Simulation summary

r²SCAN run on hexagonal strontium calcium iodide (SrCa2I6) in P-6, No. 174 finished: volume = 36.1 Å³ per atom